First-principles data

Bi3MoO7 in C2
functional: r2SCAN+U
electron mass (along b): 2.4 m_e
electron mass (along a): 3.3 m_e
electron mass (normal to the ab plane): 13 m_e

Na2AgCaF6 in P1
functional: DFT-r2SCAN
electron mass (at 12° from c): 8.8 m_e
electron mass (at 12° from a): 12 m_e

potassium silver nitrate (KAg(NO3)2) in C2/c
functional: DFT-r2SCAN
electron mass (at 17° from the normal to the bc plane): 1.1 m_e
electron mass (along b): 1.7 m_e
electron mass (at 17° from c): 4.8 m_e

RbZn(HSeO3)2Cl in P2/c
functional: DFT-r2SCAN
electron mass (at 4° from the normal to the bc plane): 1.1 m_e
electron mass (along b): 1.6 m_e
electron mass (at 4° from c): 1.9 m_e

C8H8B2F4 in P21/c
functional: r2SCAN+rVV10
electron mass (along b): 1.8 m_e
electron mass (at 2° from c): 2.4 m_e
electron mass (at 2° from the normal to the bc plane): 32 m_e

K2Li2PaS4 in C2/m
functional: DFT-r2SCAN
electron mass (along b): 2.5 m_e
electron mass (at 3° from c): 23 m_e

Cs3Rb3MnCl8 in R-3m
functional: r2SCAN+U+rVV10
electron mass (in the ab plane): 0.52 m_e
electron mass (along c): 0.55 m_e

Li8TiO6 in P63cm
functional: DFT-r2SCAN
electron mass (in the ab plane): 16 m_e
electron mass (along c): 8.9 m_e

V6O7F5 in P1
functional: r2SCAN+U
electron mass (at 18° from b): 1.6 m_e
electron mass (at 8° from a): 3.9 m_e
electron mass (at 17° from the normal to the ab plane): 8.3 m_e

C2H2K2N8O5 in Pnna
functional: r2SCAN+rVV10
electron mass (along c): 2.2 m_e
electron mass (along b): 35 m_e

Ba3Sn2MoO9 in C2/m
functional: r2SCAN+U
electron mass (along b): 1.1 m_e
electron mass (at 18° from the normal to the ab plane): 43 m_e

Li5Pt2H9 in I4/mcm
functional: DFT-r2SCAN
electron mass (in the ab plane): 0.54 m_e
electron mass (along c): 0.27 m_e

La3MoO7 in Pmn2_1
functional: r2SCAN+U
electron mass (along b): 2.1 m_e
electron mass (along c): 20 m_e
electron mass (along a): 22 m_e

RbPb2Br5 in I4/mcm
functional: r2SCAN+rVV10
electron mass (in the ab plane): 0.36 m_e
electron mass (along c): 15 m_e

cesium tetrabromocadmate (Cs2CdBr4) in Pnma
functional: r2SCAN+rVV10
electron mass (along b): 0.41 m_e
electron mass (along a): 0.43 m_e
electron mass (along c): 0.48 m_e

NaTlTcBr6 in P-31c
functional: r2SCAN+rVV10
electron mass (in the ab plane): 5.4 m_e
electron mass (along c): 6.8 m_e

V3SIBr6 in Cm
functional: r2SCAN+U+rVV10
electron mass (along b): 2.3 m_e
electron mass (at 4° from the normal to the bc plane): 4.1 m_e
electron mass (at 4° from c): 34 m_e

K2PuO2Cl4 in C2/m
functional: r2SCAN+rVV10
electron mass (along b): 4.7 m_e

MnAlGeO5 in Pnnm
functional: r2SCAN+U
electron mass (along c): 1.3 m_e
electron mass (along b): 16 m_e
electron mass (along a): 17 m_e

Cs2MgNp2Se6 in C2/m
functional: r2SCAN+rVV10
electron mass (along a): 18 m_e
electron mass (along b): 32 m_e

BaAg2Hg2O4 in P4/nbm
functional: DFT-r2SCAN
electron mass (in the ab plane): 0.35 m_e
electron mass (along c): 0.33 m_e

Mg2FeTaO6 in P2_1/m
functional: r2SCAN+U
electron mass (at 18° from a): 6.6 m_e
electron mass (at 18° from the normal to the ab plane): 22 m_e
electron mass (along b): 42 m_e

Li4Y3SbSe8 in R-3m
functional: DFT-r2SCAN
electron mass (in the ab plane): 0.57 m_e
electron mass (along c): 0.73 m_e

Na4FeAl3O8 in P1
functional: r2SCAN+U
electron mass (at 3° from [1−10]): 37 m_e

Ba3Sb2Se7 in C2/c
functional: r2SCAN+rVV10
electron mass (along b): 1.4 m_e
electron mass (at 17° from c): 1.4 m_e
electron mass (at 17° from the normal to the bc plane): 1.8 m_e

RbAg2VO4 in I-42m
functional: DFT-r2SCAN
electron mass (in the ab plane): 0.99 m_e
electron mass (along c): 0.91 m_e

Bi4MnS7 in C2/m
functional: DFT-r2SCAN
electron mass (along b): 0.15 m_e
electron mass (along a): 0.26 m_e
electron mass (normal to the ab plane): 1.2 m_e

calcium metaphosphate (CaP2O6) in Cc
functional: DFT-r2SCAN
electron mass (at 22° from [101]): 0.48 m_e
electron mass (across that direction): 0.56 m_e

B3N3H6Cl6 in Pnma
functional: r2SCAN+rVV10
electron mass (along b): 0.75 m_e
electron mass (along a): 0.99 m_e
electron mass (along c): 1.3 m_e

CsTlRhCl6 in P312
functional: r2SCAN+rVV10
electron mass (in the ab plane): 23 m_e

CsNaHfSe3 in Cmcm
functional: r2SCAN+rVV10
electron mass (along c): 0.27 m_e
electron mass (along a): 0.66 m_e
electron mass (along b): 39 m_e

Ba2ZnS3 in Pnma
functional: r2SCAN+rVV10
electron mass (along b): 0.31 m_e
electron mass (along a): 0.96 m_e
electron mass (along c): 1.1 m_e